First-principles data

crystal; space group; method; bulk modulus [GPa]
Cd1 Hg1 Te4 Zn2; P-4m2; PBEsol+D3; 59
Cr2 Nb1 Ta3; P4/mmm; DFT (PBEsol); 217